DFT results

According to PBEsol, WCo$_{3}$Ni$_{4}$ (I4/mmm, no. 139) has a density of states within about 0.2 eV of the Fermi level of 1.099 states/eV per atom, a spin polarisation near the Fermi level of -38.89 % and a largest spin moment on one atom of 1.674 μB.

At the r²SCAN+rVV10 level, Sn$_{2}$PtSe$_{6}$ (C2/m, no. 12) ((001)-plane biaxial strain: +2%) shows a longest distance from Sn to its first shell of neighbours of 2.742 Å and a strain normal to the (001) plane of -2.119 %.

According to HSE06, KNaPH (P3m1, no. 156) has a formation energy of -0.36 eV per atom.

At the HSE06 level, T-phase BiFeO$_{3}$ (+2.4% axial strain along [110] at fixed cross-section) shows a calculated band gap of 2.89 eV.

According to r2SCAN, Ti$_{5}$Mo$_{3}$C$_{2}$N$_{2}$ (C2, no. 5) has a volume of 12.7 Å³ per atom.

At the PBEsol level, Fe2PtPdNi2 (P4/mmm) (remark: without LO-TO splitting) shows a highest zone-center phonon of 275 cm⁻¹.

At the r2SCAN level, Ta2CrFe (P4/mmm) (remark: doubtful: the run may have ended in a false, metastable or unconverged electronic or spin state) shows a magnetic moment of 0.24 μB per atom.

According to HSE06, TlCrF$_{6}$ (R$\bar{3}$, no. 148) ((0001)-plane biaxial strain: +0.75%) has a calculated band gap of 3.27 eV.

According to MACE-MPA-0 (machine-learned potential), Pb$_{5}$S$_{2}$SeTe$_{2}$ (I4mm, no. 107) ((110)-plane biaxial strain: +1%) has an energy relative to the unstrained cell of 1.393 meV/atom and a mean in-plane stress, positive in tension of 0.683 GPa.

According to r²SCAN+D3(BJ), C$_{16}$H$_{16}$N$_{2}$Se$_{4}$ (P$\bar{1}$, no. 2) (constrained to the C$_{16}$H$_{16}$N$_{2}$S$_{4}$ lattice) (remark: doubtful) has an electron effective mass of 1.64 electron masses.

At the PBEsol level, Co2Pt5Ni3 (C2/m) (+1.6% biaxial strain in the (001) plane, other dimensions held) (remark: doubtful) shows an energy relative to the unstrained cell of 11.13 meV/atom.

According to HSE06, BaCaCd4As4 (Cmmm) has a calculated band gap of 0.15 eV.

According to vdW-DF-cx, SrMg2Ir4Si4 (I-42m) (-2% uniaxial strain along [100]) has a density of states within about 0.4 eV of the Fermi level of 0.380 states/eV per atom.

At the PET-OMAD-S+D3(BJ) (machine-learned potential) level, Na4CdAs2 (R-3m) shows a bulk modulus of 24 GPa.

According to HSE06, ZrWCSi (R3m, no. 160) has a calculated band gap of 0.00 eV.

At the r2SCAN level, TiNbSi$_{4}$ (C2/m, no. 12) ((001)-plane biaxial strain: +1.5%) shows a lattice constant a of 14.03 Å, a lattice constant b of 3.582 Å, a lattice constant c of 7.106 Å, a density of 4.709 g/cm³, a mean distance to the nearest neighbour of 2.499 Å and a shortest distance from Ti to its first shell of neighbours of 2.601 Å.